tetragonal AuCu₂Pd₂ (P4/nmm) was studied in r2SCAN, where its shear modulus equals 35 GPa and its Young's modulus equals 98 GPa.

Within r2SCAN+U, tetragonal manganese molybdate (MnMoO₄) (I4₁md) is found to have a net magnetic moment of 0.83 μB per atom.